First-principles data

triclinic Al2SbAsS6Se2 in P1
functional: TASK
remark: doubtful
hole mass (harmonic mean over directions): 1.838 m_e

tetragonal ZrAg2MgSe4 in I-4, +2.4% biaxial strain parallel to (001)
functional: r²SCAN
hole mass (harmonic mean over directions): 1.098 m_e
energy relative to the unstrained cell: 3.029 meV/atom
mean in-plane stress, positive in tension: 0.733 GPa

cubic SiH4 in I-43m, -1.6% biaxial strain parallel to (111)
functional: DFT-LDA
hole mass (harmonic mean over directions): 0.862 m_e
energy relative to the unstrained cell: 0.747 meV/atom
mean in-plane stress, positive in tension: -0.455 GPa

tetragonal CdSiN2 in I-42d, +1.2% biaxial strain parallel to (001)
functional: GLLB-SC
remark: doubtful
hole mass (harmonic mean over directions): 1.321 m_e

cubic AlTlCs2Cl6 in Fm-3m, +1.5% biaxial strain parallel to (111)
functional: GLLB-SC
hole mass (harmonic mean over directions): 1.507 m_e

monoclinic C14H24Pb2 in C2/m
functional: rVV10
remark: doubtful
hole mass (harmonic mean over directions): 3.434 m_e

rhombohedral BiAg2LiCl6 in R3
functional: SCAN
remark: doubtful
hole mass (harmonic mean over directions): 2.360 m_e

trigonal CoC6N6H3 in P-31m
functional: GGA-PBEsol
remark: doubtful
hole mass (harmonic mean over directions): 3.555 m_e

Cd2Zn2Se3Te in C2
functional: mBEEF
hole mass (harmonic mean over directions): 0.280 m_e

tetragonal AlTlAgNaS4 in I-4
functional: GGA-PBEsol
hole mass (harmonic mean over directions): 1.272 m_e

monoclinic Rb3K3H4Br2 in C2
functional: r²SCAN
remark: doubtful
hole mass (harmonic mean over directions): 3.222 m_e

monoclinic PtSnS4 in C2/m
functional: SCAN+rVV10
remark: doubtful
hole mass (harmonic mean over directions): 0.626 m_e